DFT results

When Co6GeB2 (space group No. 71) is calculated with r²SCAN, the net spin moment is 0.81 Bohr magnetons per atom.
We ran r²SCAN on SrRhAl4 (space group No. 125) and found that its net spin moment is 0.00 Bohr magnetons per atom.
When Y7CdGa16 (space group No. 38) is calculated with r²SCAN, the net spin moment is 0.00 Bohr magnetons per atom.
When bismuth pyrotitanate (space group No. 227) is calculated with r²SCAN, the net spin moment is 0.00 Bohr magnetons per atom.